Pd7Cu (Fm-3m, No. 225) by GFN1-xTB (tight binding) → B_0 140 GPa
FeAlSn (I4mm, No. 107), in the unit cell of FeAlGe by SevenNet-0 (machine-learned potential) → B_0 317 GPa
Cs4SrCaMg2Bi4 (P1, No. 1) by SevenNet-0 (machine-learned potential) (remark: doubtful: it relaxed to a cell whose proportions differ from the given one's by over 8%) → B_0 15 GPa
Lu5TiZn6 (Immm, No. 71), in the unit cell of Y5TiZn6 by DFT-r2SCAN → B_0 57 GPa
PtCuNi (P3m1, No. 156) by EAM (force field) → B_0 147 GPa
Nb4Fe4Ru4Al3Ga (P-43m, No. 215) by PET-OMat-S (machine-learned potential) → B_0 218 GPa
Zr3FeSe6 (R-3, No. 148) by PET-OMat-S (machine-learned potential) → B_0 54 GPa
ScSiTe3 (P-31m, No. 162) by rVV10 → B_0 28 GPa
LaMnAl6 (P4/mmm, No. 123) by DFT-r2SCAN → B_0 78 GPa
Ta4Fe3 (P6/mmm, No. 191) by MACE-MPA-0 (machine-learned potential) → B_0 205 GPa
Fe4Ir2GaSi (P-4m2, No. 115) by PET-OMat-S (machine-learned potential) → B_0 184 GPa
Rh2CuGe (Fm-3m, No. 225) by DFT-HSE06 → B_0 227 GPa
C2H5N3S3 (Cc, No. 9) by rVV10 → B_0 17 GPa
Ni3Ag3Ga2 (Pmmm), on the lattice of Ni3Cu3Ga2 by DFT-HSE06 → B_0 307 GPa
IrPd3Ge4 (Pm) by SevenNet-l3i5 (machine-learned potential) → B_0 120 GPa
WAlF6 (Fm-3m) by MACE-MPA-0 (machine-learned potential) → B_0 103 GPa
Sn4SSe2Te (P4/mmm, No. 123) by DFT (LDA) → B_0 59 GPa
ZnInAsS (R3m, No. 160), in the unit cell of CdInAsS by PET-MAD-S 1.6 (machine-learned potential) → B_0 37 GPa
Ag4Bi (C2/m, No. 12), in the unit cell of Ag4Sn by DFT-r2SCAN → B_0 120 GPa
Co2GaGe (Fm-3m), on the lattice of Co2AlGe by DFT-PBEsol → B_0 212 GPa
KAgC2 (P42/mmc) by DFT-r2SCAN → B_0 28 GPa
ordered Cd0.25Hg0.75S (P-43m, No. 215), in the unit cell of MgHg3S4 by BLYP → B_0 51 GPa
Hf6C2B (P-31c) by SevenNet-0 (machine-learned potential) → B_0 132 GPa
SrCu2GeTe4 (I-42m, No. 121) by DFT-PBEsol → B_0 41 GPa
As2Sb2Te3 (R-3m, No. 166) by rVV10 → B_0 41 GPa
BeCd3SeTe3 (Amm2, No. 38) by DFT-PBEsol → B_0 47 GPa
LiSr2CuO4 (P4/mmm, No. 123) by vdW-DF2 → B_0 88 GPa
V3GeN2 (P63/mmc) by MACE-MPA-0 (machine-learned potential) → B_0 135 GPa
PdNi2InSb (P3m1, No. 156) by PET-OMat-S (machine-learned potential) → B_0 119 GPa
Zr4RhCu (Cmmm, No. 65) by PET-MAD-S 1.6 (machine-learned potential) → B_0 105 GPa
MnRhCoGe (F-43m, No. 216) by DFT-PBEsol → B_0 219 GPa
AgSnSb (F-43m, No. 216) by vdW-DF-cx → B_0 60 GPa